First-principles data

## hexagonal AlB5N5Sb (No. 187)
MACE-MPA-0 (machine-learned potential) results
remark: doubtful: it includes the strain energy of another functional's geometry
formation energy: 2.20 eV/atom

## hexagonal Zr2FeIn3 (No. 194)
PBEsol+DMFT results
remark: not the ground state
largest persistent d-electron local moment in the paramagnet: 1.805 Bohr magnetons
max. d-shell μ_inst: 2.346 Bohr magnetons
QP mass enhancement: 2.296

## orthorhombic Nb2Cu5Al (No. 47)
r²SCAN results
density of states within about 0.2 eV of the Fermi energy: 1.239 states/eV per atom

## orthorhombic Cr2B3 (No. 63)
SCAN+rVV10 results
remark: doubtful: it includes the strain energy of another functional's geometry
formation energy: -0.29 eV/atom

## orthorhombic Pt5Zn3 (No. 55)
GGA-PBEsol results
lowest zone-center optical phonon frequency (negative if imaginary): 40.18 cm^-1

## rhombohedral Fe7Cr6 (No. 166), +2% biaxial strain in the (0001) plane, other dimensions held
r²SCAN results
density of states within about 0.4 eV of the Fermi energy: 1.056 states/eV per atom
near-E_F spin polarization: 32.05 %
largest atomic spin magnetic moment: 3.269 Bohr magnetons
strain-induced change in total energy: 18.46 meV atom⁻¹
mean in-plane stress (negative in compression): 2.785 GPa

## triclinic Ag2C3S3 (No. 2)
BEEF-vdW results
theoretical bandgap: 0.00 eV

## tetragonal V2Au3Zn (No. 123)
PET-OMat-S (machine-learned potential) results
remark: not the ground state
atomic volume: 16.0 Å³/atom

## trigonal Cu3Ga2 (No. 164)
PET-MAD-S 1.6 (machine-learned potential) results
bulk modulus K: 111 GPa

## TeI (P-1)
LDA results
hole effective mass (harmonic mean over directions): 0.988 mₑ

## trigonal Nb2Ta2S5Se3 (No. 156), at 3 GPa
TASK results
density of states within about 0.4 eV of the Fermi energy: 0.457 states/eV per atom

## monoclinic RbInI4O12 (No. 5)
GGA-PBEsol results
electron band mass: 1.73 mₑ